Computed values

YCuIn5 [P4/mmm], neutral Cu antisite on the In site (CuIn) (12-fold site), supercell size: 28 atoms, reference: pure elements
functional: DFT-LDA
remark: doubtful
defect formation enthalpy ΔH_f: 0.58 eV

AuGa2Se4 [P-42m], neutral Au monovacancy (VAu), supercell size: 28 atoms, reference: pure elements
functional: PET-MAD-S 1.6 (machine-learned potential)
defect formation enthalpy ΔH_f: -0.15 eV

La2Pt2SbP [P3m1], neutral Sb antisite on the P site (SbP), supercell size: 24 atoms, reference: pure elements
functional: DFT (PBEsol)
defect formation enthalpy ΔH_f: 0.33 eV

Ti3Co2Pd2As4 [Pm], neutral Pd monovacancy (VPd) (10-fold site), supercell size: 33 atoms, reference: pure elements
functional: hybrid DFT (HSE06)
remark: doubtful: it includes the strain energy of another functional's geometry
defect formation enthalpy ΔH_f: 1.42 eV

BaSrZnAl [R3m], neutral O interstitial, 28-atom cell, from the pure elements
functional: SevenNet-0 (machine-learned potential)
defect formation enthalpy ΔH_f: -4.77 eV

CoPtNi3Al3 [Pm], neutral C in an interstitial position (C_i), supercell size: 24 atoms, reference: pure elements
functional: MS0
remark: doubtful: it includes the strain energy of another functional's geometry
defect formation enthalpy ΔH_f: 2.04 eV

Ta3NbMoS10 [R3m], neutral S monovacancy (VS) (site 6 of 10), supercell size: 45 atoms, reference: pure elements
functional: rVV10
defect formation enthalpy ΔH_f: 2.84 eV

HfGaS [P4/nmm], neutral Hf vacancy, 24-atom cell, from the pure elements
functional: DFT (PBEsol)
defect formation enthalpy ΔH_f: 3.85 eV

MoCr4 [I4/m], neutral Cr monovacancy (VCr), in the molybdenum-rich limit, using a cell of 25 atoms
functional: r2SCAN+SOC
remark: doubtful: it includes the strain energy of another functional's geometry
defect formation enthalpy ΔH_f: 3.06 eV

Y3ScIn4 [P4/mmm], neutral In-on-Y antisite (8-fold site), 32-atom cell, from the pure elements
functional: MACE-MPA-0 (machine-learned potential)
defect formation enthalpy ΔH_f: 1.06 eV

Pd7Cu2 [P-31m], neutral Pd monovacancy (VPd) (next to 6 Cu and 6 Pd), in the palladium-rich limit, using a cell of 27 atoms
functional: DFT (r2SCAN)
defect formation enthalpy ΔH_f: 1.37 eV

Cd3Zn3S4Te2 [Cm], neutral Cd vacancy (site 3 of 3), 36-atom cell, from the pure elements
functional: r2SCAN+D4+SOC
remark: doubtful: it includes the strain energy of another functional's geometry
defect formation enthalpy ΔH_f: 3.29 eV

Cd4ZnSeTe4 [Cm], neutral Te monovacancy (VTe) (site 3 of 4), supercell size: 30 atoms, reference: pure elements
functional: DFT (PBEsol)
defect formation enthalpy ΔH_f: 2.53 eV

Pt5AgZn6 [Cmmm], neutral Pt monovacancy (VPt) (site 3 of 3), supercell size: 36 atoms, reference: pure elements
functional: hybrid DFT (HSE06)
remark: doubtful: it includes the strain energy of another functional's geometry
defect formation enthalpy ΔH_f: 1.58 eV

Cu2InGaO4 [P-3m1], neutral Cu monovacancy (VCu), supercell size: 32 atoms, reference: pure elements
functional: DFT (PBEsol)
defect formation enthalpy ΔH_f: 1.11 eV

FrSnBr3 [Pm-3m], neutral Fr monovacancy (VFr), supercell size: 35 atoms, reference: pure elements
functional: PET-MAD-S 1.6+D3(BJ) (machine-learned potential)
defect formation enthalpy ΔH_f: 2.96 eV

Hf2RuGe2 [P4/mbm], neutral Hf monovacancy (VHf), supercell size: 30 atoms, reference: pure elements
functional: hybrid DFT (HSE06)
remark: doubtful: it includes the strain energy of another functional's geometry
defect formation enthalpy ΔH_f: 3.33 eV

NbTi5O12 [C2/m], neutral H in an interstitial position (H_i), supercell size: 36 atoms, reference: pure elements
functional: optPBE-vdW
remark: doubtful: it includes the strain energy of another functional's geometry
defect formation enthalpy ΔH_f: 0.83 eV

Y2H2BrI3 [P3m1], neutral Ar in an interstitial position (Ar_i), supercell size: 32 atoms, reference: pure elements
functional: DFT-LDA
remark: doubtful: it includes the strain energy of another functional's geometry
defect formation enthalpy ΔH_f: 0.92 eV

Cd2ZnS3 [Pmn21], neutral Cd monovacancy (VCd) (site 2 of 2), supercell size: 24 atoms, reference: pure elements
functional: r2SCAN+rVV10
defect formation enthalpy ΔH_f: 4.42 eV

ordered Hf0.5Zr0.5Ni2 [F-43m], neutral Ni antisite on the Zr site (NiZr), supercell size: 24 atoms, reference: pure elements
functional: r2SCAN+rVV10
defect formation enthalpy ΔH_f: -0.16 eV

Al2B4N5As [Cm], neutral Al monovacancy (VAl) (site 1 of 2), supercell size: 24 atoms, reference: pure elements
functional: OFR2
remark: doubtful: it includes the strain energy of another functional's geometry
defect formation enthalpy ΔH_f: 4.01 eV

LiSrP [P4/nmm], neutral Li monovacancy (VLi), supercell size: 24 atoms, reference: pure elements
functional: hybrid DFT (HSE06)
defect formation enthalpy ΔH_f: 2.23 eV

InAlPAs [Pmm2], neutral As antisite on the In site (AsIn) (next to 2 As and 2 P), supercell size: 32 atoms, reference: pure elements
functional: WC
remark: doubtful: it includes the strain energy of another functional's geometry
defect formation enthalpy ΔH_f: 1.72 eV

TiMoCo6 [Pmm2], neutral Co monovacancy (VCo) (site 3 of 4), supercell size: 32 atoms, reference: pure elements
functional: DFT (r2SCAN)
remark: doubtful
defect formation enthalpy ΔH_f: 1.74 eV

La4NiGa3 [Pmm2], neutral La monovacancy (VLa) (17-fold site), supercell size: 32 atoms, reference: pure elements
functional: DFT (r2SCAN)
defect formation enthalpy ΔH_f: 2.54 eV

AgRhGeS4 [Imma], neutral Ge monovacancy (VGe), supercell size: 28 atoms, reference: pure elements
functional: DFT (PBEsol)
remark: doubtful
defect formation enthalpy ΔH_f: 4.19 eV

Co5NiAgCu [P2], neutral Ni vacancy, 32-atom cell, from the pure elements
functional: MACE-MPA-0 (machine-learned potential)
defect formation enthalpy ΔH_f: 1.20 eV

Co4Cu7Al [Cm], neutral Co monovacancy (VCo) (next to 1 Al, 4 Co and 7 Cu), supercell size: 36 atoms, reference: pure elements
functional: optPBE-vdW
remark: doubtful: it includes the strain energy of another functional's geometry
defect formation enthalpy ΔH_f: 0.76 eV

Hf4Ti2CN5 [P3m1], neutral N monovacancy (VN) (site 1 of 5), supercell size: 48 atoms, reference: pure elements
functional: PET-MAD-S 1.6 (machine-learned potential)
defect formation enthalpy ΔH_f: 2.91 eV

pyrite-type PdN2 [Pa-3], neutral N interstitial, 48-atom cell, Pd-rich
functional: hybrid DFT (HSE06)
remark: doubtful: it includes the strain energy of another functional's geometry
defect formation enthalpy ΔH_f: 2.85 eV

Pd2SnTe3Se3 [Cm], neutral H in an interstitial position (H_i), supercell size: 27 atoms, reference: pure elements
functional: DFT (PBEsol)
defect formation enthalpy ΔH_f: 0.40 eV